Compound, Symmetry, Case, Functional, Remark, Result
La₆P₅S, C2/m, -, MACE-MPA-0 (machine-learned potential), -, formation energy -1.7 eV atom⁻¹
ZrIBr₂, Cmcm, -, LDA, -, electronic DOS in a window of about ±0.4 eV centered on the Fermi energy 0.709 states/eV per atom
NbLi₂F₆, P-31m, "(10-10) slab, 4.3 Å thick", GGA-PBEsol, "doubtful: a missing or small moment may come from starting with too little spin, or none", work function 2.7 eV
MnCuYTe₃, Cmcm, -, LDA, -, magnetic moment per atom 0.8 μ_B/atom
BaPbF6, R-3, "(11-20) surface, 7.4 Å film", HSE, -, surface energy σ 0.1 J m-2
Heusler AlNi₂Ti, -, "(110) slab, 8.2 Å thick", r²SCAN+rVV10, -, work function 4.4 eV
W2TiMoTe8, P3m1, "Sb substituting for Te (site 8 of 8), 1 in 24", HSE, -, electronic DOS in a window of about ±0.4 eV centered on the Fermi energy 0.208 states/eV per atom
ordered Ta₀.₂₅Nb₀.₇₅S₂, Immm, -, GGA-PBEsol, -, volume per atom 20 Å3/atom